DFT results

compound & symmetry & system & functional & remark & theoretical band-gap energy [eV] \\
\hline
AsCdClMn & R3m & +2% biaxial strain in the (10-10) plane, other dimensions held & PBE & not the ground state & 0.0 \\
O$_{10}$Ta$_3$V & Pm & +2% biaxial strain in the (001) plane & PBE0 & - & 3.6 \\
AlCMn$_2$Sc & P4/mmm & spins ferromagnetic & MS2 & - & 0.0 \\
CsKF2 & R-3m & - & revPBE & - & 5.8 \\